## c-boron nitride, C_i diffusion, path: the lowest for long-range travel, charge +2
HSE06 results
remark: not checked against measurements
migration energy ΔE_m: 1.61 eV
ΔV_m (> 0 if the migration barrier rises under compression): 0.4 Å³
rate of change of the diffusion barrier with equibiaxial tensile strain in the (001) plane, lowest value over orientations: -76 meV/%
biaxial strain sensitivity of the activation energy for migration, (001) plane, tension positive, signed maximum over orientations: 102 meV/%
lowest (signed) strain coefficient of the migration energy among orientations, under uniaxial tension along [110]: -138 meV/%
max. dE_m/dε over orientations (uniaxial stress ∥ [110], tensile ε > 0): 62 meV/%

## 4H-carborundum, vacancy-assisted diffusion of substitutional nitrogen on carbon sites, path: the lowest for long-range travel within one plane, charge +2
PBEsol results
remark: the pair may not be bound; not checked against measurements
migration energy ΔE_m: 3.98 eV

## elemental silicon, B_i diffusion, path: the lowest for long-range travel, charge -1
PBEsol results
migration energy ΔE_m: 0.69 eV

## ruthenium monoaluminide (No. 221), palladium diffusion by exchange with a vacancy, substitutional on the Ru site, paired with V_Ru
optB86b-vdW on r²SCAN geometries results
remark: not checked against measurements; activation energies built on it missed their lab check
3D migration barrier: 2.27 eV
highest saddle-point energy for solute jumps, relative to the most stable solute–vacancy pair: 1.92 eV

## CoSi2 (Fm-3m), Au migration by the interstitial mechanism
RPBE on r²SCAN geometries results
remark: not checked against measurements; a lower, disordered structure isn't counted
3D migration barrier: 2.81 eV
E_sol of Au at the highest saddle point (μ_Au = E_bulk): 4.26 eV

## titanium disilicide (No. 70), rhodium diffusion by exchange with a vacancy, substitutional on the Ti site, paired with V_Ti, lattice parameters a < b < c
PBEsol on r²SCAN geometries results
remark: not checked against measurements; an upper bound; activation energies built on it missed their lab check
E_m along [1-10]: 4.13 eV
upper limit of the migration energy within the (001) plane: 4.57 eV
E_m (3D), upper bound: 4.57 eV
highest saddle-point energy for solute jumps, relative to the most stable solute–vacancy pair: 4.00 eV

## Pt adatom on Pt2Si(101) (I4/mmm phase, Pt-terminated), ideal bulk truncation, energetically most favorable termination
PBEsol results
remark: the same calculation in r2SCAN missed its lab check on pure metals' adatoms; this ideal face wouldn't be stable in equilibrium
migration barrier parallel to [010]: 0.40 eV
activation energy Q for [010] diffusion, formation plus migration, at exact stoichiometry and 300 °C: 1.91 eV
migration barrier across [010]: 0.54 eV
Q_⊥ (E_f + E_m) for diffusion perpendicular to [010], stoichiometric crystal at 300 °C: 2.05 eV

## TiN (Fm-3m), Co migration by the vacancy mechanism, on Ti's site, paired with a vacancy of Ti
PBEsol on r²SCAN geometries results
remark: not checked against measurements; activation energies built on it missed their lab check
3D migration barrier: 3.12 eV
highest saddle-point energy for solute jumps, relative to the most stable solute–vacancy pair: 1.35 eV

## aluminium nitride, K_i diffusion, path: the lowest for long-range travel within one plane, charge +1
r²SCAN results
remark: depends on the cell's size; not checked against measurements
migration energy ΔE_m: 1.12 eV

## HfSi2 (Cmcm), Si on Hf's site paired with one Hf vacancy
r²SCAN results
remark: this method missed its lab check on diffusion in compounds; a lower path may exist
migration energy along a: 3.33 eV
Q_a (E_f + E_m), stoichiometric crystal at 300 °C: 5.66 eV
migration energy along the c axis: 3.61 eV
E_a of diffusion along [001], formation energy included, stoichiometric material at 300 °C: 5.94 eV
migration energy along c, referenced to the lowest-energy metastable state on the migration path: 3.30 eV

## α-Al2O3 (R-3c), Na migration by the interstitial mechanism, path: the lowest for long-range travel within one plane, charge +1
r²SCAN results
remark: not checked against measurements
migration energy ΔE_m: 2.68 eV
ΔV_m (> 0 if the migration barrier rises under compression): 5.6 Å³
strain derivative of the migration barrier for biaxial strain in the (001) plane (tensile positive): -51 meV/%
lowest (signed) strain coefficient of the migration energy among orientations, under uniaxial tension along [100]: -63 meV/%
max. dE_m/dε over orientations (uniaxial stress ∥ [100], tensile ε > 0): 11 meV/%

## diffusion of the N self-interstitial along the (10-12) twin boundary in WC-type TaN
PBEsol results
remark: not checked against measurements
E_m along [1-210]: 1.14 eV
E_m along [10-1-1]: 3.32 eV
lowest-direction migration energy relative to bulk: -1.07 eV
migration barrier in the easiest direction minus the bulk's, plus the segregation energy: -6.44 eV

## diffusion of the Co vacancy along the coincidence interface of B20 CoSi(001) with N-terminated TiN(111), matched at 6:15 surface cells, rotated by 0°, TiN strained by 1.5% and -2.4%
r²SCAN results
remark: this method missed its lab check; an idealized interface; the host has moments that may be an artifact; not relaxed in its magnetic state; the interface was relaxed in a higher electronic state
E_m along [100]: 2.06 eV
E_m along [010]: 2.42 eV

## diffusion of the Si self-interstitial along the coincidence interface of Si-terminated CoSi2(111) with N-terminated wurtzite AlN(000-1), 9:13 surface unit cells, twist angle 13.9°, in-plane strain in AlN of 0.7% and 0.7%
r²SCAN results
remark: this method missed its lab check; an idealized interface
E_m along [-101]: 1.47 eV
E_m along [1-21]: 1.47 eV

## pentatitanium trisilicide (No. 193), zinc diffusion by exchange with a vacancy, substitutional on the Ti site, paired with V_Ti
optB86b-vdW on r²SCAN geometries results
remark: not checked against measurements; activation energies built on it missed their lab check
E_m along [001]: 2.52 eV
E_m (3D), upper bound: 2.80 eV

## baddeleyite-type hafnium dioxide, Pd_i diffusion, path: the lowest for long-range travel within one plane, charge 0
PBEsol results
remark: not checked against measurements
migration energy ΔE_m: 2.56 eV
ΔV_m (> 0 if the migration barrier rises under compression): 10.2 Å³
strain derivative of the migration barrier for biaxial strain in the (001) plane (tensile positive): -137 meV/%
strain sensitivity of the diffusion (migration) barrier, ∂E_m/∂ε, uniaxial stress along [100], tension positive: -18 meV/%

## Lu adatom on Al/Lu-terminated C15 Al2Lu(110), ideal bulk truncation, energetically most favorable termination
r²SCAN results
remark: this method missed its lab check on pure metals' adatoms; its lowest form is Lu on Al's site plus Al adatom; a lower path may exist; uses lower magnetic states in which it wasn't relaxed; a lower electronic state may exist; this ideal face wouldn't be stable in equilibrium
migration barrier across [-110]: 2.21 eV
Q_⊥ (E_f + E_m) for diffusion perpendicular to [-110], stoichiometric crystal at 300 °C: 2.68 eV
E_TS − E(lowest metastable state) on the migration path across [-110]: 1.89 eV

## divanadium nitride (No. 162), tungsten diffusion by exchange with a vacancy, on the V sublattice, in a pair with one V vacancy
optB86b-vdW on r²SCAN geometries results
remark: not checked against measurements; a lower path may be missing; activation energies built on it missed their lab check
3D migration barrier: 3.28 eV
highest saddle-point energy for solute jumps, relative to the most stable solute–vacancy pair: 2.92 eV

## Mo adatom on Mo(211) (bcc), larger supercell (165 sites), unreconstructed surface
RPBE results
remark: the same calculation in r2SCAN missed its lab check
migration barrier parallel to [-111]: 0.64 eV
migration barrier across [-111]: 1.16 eV

## isolated Al adatom on cubic L1_2 Al3Zr(111) with mixed Al/Zr termination, ideal bulk termination
RPBE results
remark: the same calculation in r2SCAN missed its lab check on pure metals' adatoms
migration activation energy: 0.37 eV
sum of formation and migration energies for diffusion, stoichiometric composition at 300 °C: 1.24 eV

## vacancy left by removing one Ru atom from the Al/Ru-terminated (112) surface of Os2Al3-type Ru2Al3, ideal bulk truncation, energetically most favorable termination
PBEsol results
remark: the same calculation in r2SCAN missed its lab check on pure metals' adatoms; a lower path may exist; this ideal face wouldn't be stable in equilibrium; uses lower magnetic states in which it wasn't relaxed
migration barrier across [-110]: 3.88 eV

## rhenium (No. 194), aluminum diffusion by exchange with a vacancy, substitutional on the Re site, paired with V_Re
PBEsol on r²SCAN geometries results
remark: not checked against measurements
3D migration barrier: 1.77 eV
highest saddle-point energy for solute jumps, relative to the most stable solute–vacancy pair: 1.14 eV
vacancy–solute binding energy, positive for attraction: 0.21 eV

## α-quartz SiO2 (P3221), Ga migration by the interstitial mechanism, path: the lowest for long-range travel along one line, charge +3
PBEsol results
remark: not checked against measurements
migration energy ΔE_m: 0.16 eV

## lutetium adatom on the Si termination of CrB-type LuSi(110), ideal bulk truncation, energetically most favorable termination
PBEsol results
remark: the same calculation in r2SCAN missed its lab check on pure metals' adatoms; uses lower magnetic states in which it wasn't relaxed
migration barrier parallel to [001]: 1.06 eV
activation energy Q for [001] diffusion, formation plus migration, at exact stoichiometry and 300 °C: 1.35 eV
migration barrier across [001]: 1.52 eV
Q_⊥ (E_f + E_m) for diffusion perpendicular to [001], stoichiometric crystal at 300 °C: 1.80 eV